First-principles data

Within SevenNet-l3i5 (machine-learned potential), Sc2GeSiO7 [Cm] is found to have a G_Hill of 59.59 GPa, a Young's modulus (Voigt–Reuss–Hill average) of 157.5 GPa, a highest Γ-point phonon frequency of the simulation cell of 1038 cm^-1, a Poisson's ratio (Voigt–Reuss–Hill average) of 0.322, a longitudinal wave velocity of the polycrystalline aggregate of 7.819 km s⁻¹ and an isotropic aggregate VS of 4.010 km s⁻¹. Within LDA, an atomically thin sheet of ordered WSe1.5Te0.5 [C2/m] (1 ML) (remark: doubtful) is found to have a VBM depth below vacuum of 5.3 eV. Within r2SCAN, neutral Va(Ta) in TaTiCN [P4/mmm] (32-atom cell, chemical potentials of the pure elements) is found to have a defect formation energy of 2.3 eV. Within PBEsol, the (11-20) surface plane of ordered Sn0.5Si0.5C [P3m1] (5.0 Å thick film) (remark: doubtful: it includes the strain energy of another functional's geometry) is found to have a surface energy of 2.0 J/m^2.